First-principles data

Task: estimate the r²SCAN result for Ru3O8 (P21/c).
Answer: B0 137 GPa

Q: What does r²SCAN give for Y2Co3Zn14 (R-3m)?
A: The B0 is 103 GPa.